Simulation summary

At the phonons alone in r2SCAN, at 300 K level, Zr2Nb2C3 [C2/m] shows a 300 K mean free path of conduction electrons of 9.4 nm and an intrinsic (phonon-limited) resistivity ρ at 300 K of 20.34 uOhm cm.

According to phonons alone in PBEsol, at 300 K, ScTi3N4 [Cmmm, No. 65] has a 300 K mean free path of conduction electrons of 4.9 nm.

At the phonons alone in PBEsol, at 300 K level, LaRh3B2 [P6/mmm, No. 191] shows a 300 K mean free path of conduction electrons of 5.2 nm.

According to phonons alone in PBEsol, at 300 K, TaRhGa [P-62m, No. 189] has a 300 K mean free path of conduction electrons of 3.3 nm.

According to phonons alone in r2SCAN, at 300 K, Y3Pd4 [R-3] has a 300 K mean free path of conduction electrons of 8.1 nm.

According to phonons alone in r2SCAN, at 300 K, Cu5Ge [R32, No. 155] has a 300 K mean free path of conduction electrons of 12.9 nm and a phonon-limited electrical resistivity at 300 K (r2SCAN, including any spin-orbit correction) of 9.06 uOhm cm.

At the phonons alone in r2SCAN, at 300 K level, Sc3MgRh4 [R-3m, No. 166] shows a 300 K mean free path of conduction electrons of 30.4 nm and an intrinsic (phonon-limited) resistivity ρ at 300 K of 5.22 uOhm cm.

At the phonons alone in PBEsol, at 300 K level, La5As4S [I4/m, No. 87] shows a 300 K mean free path of conduction electrons of 12.6 nm.

According to phonons alone in PBEsol, at 300 K, anti-post-perovskite V3PN has a 300 K mean free path of conduction electrons of 1.7 nm.

At the phonons alone in PBEsol, at 300 K level, Nb3B3C [Cmcm, No. 63] shows a 300 K mean free path of conduction electrons of 9.1 nm.

At the the Boltzmann equation for a metal (on r2SCAN's electron-phonon coupling, with PBEsol's spin-orbit correction) level, Hf2CAs [P63/mmc, No. 194] shows a 300 K mean free path of conduction electrons of 4.2 nm, an intrinsic (phonon-limited) resistivity ρ at 300 K of 34.45 uOhm cm, a 300 K resistivity of 8-nm-wide square nanowires from r2SCAN, corrected for spin-orbit interaction where applicable of 35.4 uOhm cm, an electron transport relaxation time τtr at 300 K (Drude model, r2SCAN, incl. any SOC correction) of 7.4 fs, a r2SCAN electrical resistivity anisotropy ratio (max/min, including any SOC correction) of 3.96 and a phonon-limited resistivity at 300 K along the most conductive direction (r2SCAN, with any spin-orbit correction) of 25.86 uOhm cm.

According to phonons alone in PBEsol, at 300 K, NdRe2Ge2 [C2/m, No. 12] has a 300 K mean free path of conduction electrons of 4.6 nm.

According to phonons alone in r2SCAN, at 300 K, Ti3N [R-3c, No. 167] has a 300 K mean free path of conduction electrons of 2.0 nm and an intrinsic (phonon-limited) resistivity ρ at 300 K of 80.97 uOhm cm.

At the the Boltzmann equation for a metal (on r2SCAN's electron-phonon coupling, with PBEsol's spin-orbit correction) level, Hf2ZnN [Cmcm, No. 63] shows a 300 K mean free path of conduction electrons of 3.6 nm, an intrinsic (phonon-limited) resistivity ρ at 300 K of 65.40 uOhm cm, a 300 K resistivity of 8-nm-wide square nanowires from r2SCAN, corrected for spin-orbit interaction where applicable of 50.2 uOhm cm, an electron transport relaxation time τtr at 300 K (Drude model, r2SCAN, incl. any SOC correction) of 6.6 fs, a r2SCAN electrical resistivity anisotropy ratio (max/min, including any SOC correction) of 2.26 and a phonon-limited resistivity at 300 K along the most conductive direction (r2SCAN, with any spin-orbit correction) of 42.13 uOhm cm.

At the phonons alone in r2SCAN, at 300 K level, Nb3P [I-4, No. 82] shows a 300 K mean free path of conduction electrons of 1.3 nm and an intrinsic (phonon-limited) resistivity ρ at 300 K of 260.82 uOhm cm.

At the phonons alone in PBEsol, at 300 K level, Pd5Se2 [C2/c, No. 15] shows a 300 K mean free path of conduction electrons of 2.3 nm.

At the the Boltzmann equation for a metal (on r2SCAN's electron-phonon coupling, with PBEsol's spin-orbit correction) level, CaMgAu [Pnma, No. 62] shows a 300 K mean free path of conduction electrons of 10.0 nm, a phonon-limited electrical resistivity at 300 K (r2SCAN, including any spin-orbit correction) of 19.93 uOhm cm, a 300 K resistivity of 8-nm-wide square nanowires from r2SCAN, corrected for spin-orbit interaction where applicable of 28.0 uOhm cm, an electron transport relaxation time τtr at 300 K (Drude model, r2SCAN, incl. any SOC correction) of 14.9 fs, a r2SCAN electrical resistivity anisotropy ratio (max/min, including any SOC correction) of 1.55 and a phonon-limited resistivity at 300 K along the most conductive direction (r2SCAN, with any spin-orbit correction) of 16.50 uOhm cm.

According to phonons alone in PBEsol, at 300 K, Ti3GeC2 [P63/mmc] has a 300 K mean free path of conduction electrons of 11.1 nm.

At the phonons alone in PBEsol, at 300 K level, anti-CdI2-type Ti2O [P-3m1, No. 164] shows a 300 K mean free path of conduction electrons of 7.2 nm.

According to phonons alone in PBEsol, at 300 K, La2Rh2Ge [C2/c, No. 15] has a 300 K mean free path of conduction electrons of 1.7 nm.

At the phonons alone in PBEsol, at 300 K level, D022 VNi3 [I4/mmm] shows a 300 K mean free path of conduction electrons of 9.3 nm.

According to phonons alone in PBEsol, at 300 K, Ca2Pd2In [C2/c] has a 300 K mean free path of conduction electrons of 16.6 nm.

According to phonons alone in PBEsol, at 300 K, Th5Rh2 [C2/c] has a 300 K mean free path of conduction electrons of 1.7 nm.

At the phonons alone in r2SCAN, at 300 K level, cubic perovskite BaNbO3 [Pm-3m, No. 221] shows a 300 K mean free path of conduction electrons of 16.0 nm and an intrinsic (phonon-limited) resistivity ρ at 300 K of 9.94 uOhm cm.